DFT results

HfZr2TiN4 in P4mm, (110) surface, 9.0 Å film
functional: optB88-vdW
work function: 2.5 eV

YNbAsO(100) in P4/nmm, thickness t = 9.8 Å
functional: DFT-PBEsol
work function: 3.8 eV

W5Mo3(110) in P4/mmm, thickness t = 11.1 Å
functional: WC
work function: 4.4 eV

VCr(010) in Imma, thickness t = 8.1 Å
functional: DFT-r2SCAN
work function: 4.7 eV

Y3PtAl3Ge2 in P-62m, (10-10) surface, 18.0 Å film
functional: DFT (LDA)
work function: 2.7 eV

WMoS3Se, Br-for-Se substitution in a sheet, 1 in every 6 substituted
functional: rev-vdW-DF2
remark: doubtful
work function: 3.9 eV

Zr4Ta2C5 in C2/m, (110) surface, 9.3 Å film
functional: DFT-HSE06
work function: 2.7 eV

ScPdSi(001) in Pnma, thickness t = 7.5 Å
functional: DFT-r2SCAN
work function: 3.4 eV

YNi2Cu4, slab model of the (101) surface, around 8 Å in thickness, indices relative to the ordered structure's axes, outermost Cu exchanged for Pd
functional: MS-PBEl
work function: 4.6 eV

HfAuIn(110) in I4/mmm, thickness t = 9.5 Å
functional: SOGGA
work function: 4.3 eV

YZrAs, slab model of the (100) surface, around 8 Å in thickness, indices relative to the ordered structure's axes, outermost Y exchanged for Dy
functional: DFT-PBEsol
work function: 3.4 eV

Ir4Al in I4/m, (100) surface, 9.0 Å film
functional: r2SCAN+SOC
work function: 4.9 eV

HfIn2, (001) film, about 13 Å thick, with Ga for the outermost In
functional: DFT-HSE06
work function: 3.9 eV

CaPtGeSi2(100) in I4mm, thickness t = 12.8 Å
functional: DFT-PBEsol
work function: 4.2 eV

Pt4Ag(001) in C2/m, thickness t = 17.9 Å
functional: TASK
work function: 5.5 eV

ScPdP(10-10) in P-62m, thickness t = 5.7 Å
functional: DFT-r2SCAN
work function: 3.2 eV